DFT results

[HSE06 hybrid DFT] Ti3Mo2Cu in #123: formation enthalpy = -0.05 eV per atom
[SevenNet-0 (machine-learned potential)] Co3PtGe4 in #12, on the lattice of Co3NiGe4: bulk elastic modulus = 187 GPa
[DFT (PBEsol)] Mg2CdZnS4 in #1 (remark: doubtful: it relaxed to a cell whose proportions differ from the given one's by over 8%): cell volume per atom = 22.1 Å3/atom
[PET-OMAD-S+D3(BJ) (machine-learned potential)] RbHg2GaTe4 in I222 (remark: doubtful: it relaxed to a cell whose proportions differ from the given one's by over 8%): formation enthalpy = -0.32 eV per atom
[r2SCAN meta-GGA] Na2ZnBr4 in #65, +1% biaxial strain in the (001) plane: energy difference ΔE with respect to the unstrained lattice = 0.423 meV/atom, mean in-plane normal stress in the tension-positive convention = 0.339 GPa
[SOGGA] IrRuRh4Ni2Al8 in Imm2: formation enthalpy = -0.90 eV per atom
[PET-OMat-S+D3(BJ) (machine-learned potential)] K5AgAs2 in #166: bulk elastic modulus = 20 GPa
[BEEF-vdW] Y4AgAl3 in #25: electronic DOS in a window of about ±0.2 eV centered on the Fermi energy = 1.016 states/eV per atom